First-principles data

Task: estimate the HSE06-D3(BJ)//r2SCAN+rVV10 result for tetrakis(dimethylamido)hafnium adsorbed on a full inhibitor layer of hexamethyldisilazane (bound by SiMe3(NHSiMe3) + H* → SiC3H9* + SiC3H11N; 2.5 per nm²) on a-HfO$_2$ slab with 6.7 surface OH per nm² (1.19 nm² supercell) (remark: not checked against measurements; one patch of a glass that a learned potential made).
Answer: ΔE$_{ads}$ for the molecularly adsorbed state (negative = stable) -0.92 eV

Task: estimate the optB88-vdW//r2SCAN+rVV10 result for tricarbonyl(trimethylenemethane)ruthenium adsorbed on a full inhibitor layer of (dimethylamino)trimethylsilane (bound by SiMe3(NMe2) + H* → SiC3H9* + C2H7N; 2.8 per nm²), less one molecule per cell, on a-SiO$_2$ slab with 4.1 surface OH per nm² (1.45 nm² supercell) (remark: not checked against measurements; one patch of a glass that a learned potential made; the slab has a lower form).
Answer: ΔE$_{ads}$ for the molecularly adsorbed state (negative = stable) -0.85 eV

Task: estimate the RPBE//r2SCAN+rVV10 result for W(CO)6 adsorbed on clean W(110) (1.13 nm² supercell) (remark: not checked against measurements; the adsorbed molecule has a nearly broken bond).
Answer: ΔE$_{ads}$ for the molecularly adsorbed state (negative = stable) -2.22 eV

Task: estimate the optB88-vdW//r2SCAN+rVV10 result for bis(ethylcyclopentadienyl)ruthenium adsorbed on a full inhibitor layer of trimethylamine (bound by NMe3 → C3H8N* + ½ H2; 3.2 per nm²), less one molecule per cell, on clean Ru(0001) (1.57 nm² supercell) (remark: not checked against measurements).
Answer: ΔE$_{ads}$ for the molecularly adsorbed state (negative = stable) -1.09 eV

Task: estimate the ωB97M-V//r2SCAN+rVV10 result for (cyclopentadienyl)tris(dimethylamido)hafnium adsorbed on a full inhibitor layer of butyltrihydroxysilane (bound by Si(nBu)(OH)3 + NH2* → SiC4H11O3* + NH3; 3.4 per nm²) on amorphous Si$_3$N$_4$ surface with 4.3 NH$_2$ nm⁻² and 4.3 NH nm⁻² (1.16 nm² supercell) (remark: not checked against measurements; one patch of a glass that a learned potential made; the slab has a lower form).
Answer: ΔE$_{ads}$ for the molecularly adsorbed state (negative = stable) -0.90 eV

Task: estimate the rev-vdW-DF2//r2SCAN+rVV10 result for bis(ethylcyclopentadienyl)ruthenium adsorbed on a full inhibitor layer of pivalic acid (bound by tBuCOOH → C5H9O2* + ½ H2; 3.9 per nm²) on bare TiN(100) slab (1.78 nm² supercell) (remark: not checked against measurements; its electronic state is in doubt; the reference layer relaxed to a lower form).
Answer: ΔE$_{ads}$ for the molecularly adsorbed state (negative = stable) -0.47 eV

Q: What does HSE06-D3(BJ)//r2SCAN+rVV10 give for SiCl4 adsorbed on amorphous Al2O3 with 7.2 OH per nm² (1.11 nm² cell) (remark: not checked against measurements; includes a surface proton's move; one patch of a glass that a learned potential made; the slab has a lower form)?
A: The ΔE$_{ads}$ for the molecularly adsorbed state (negative = stable) is -1.06 eV.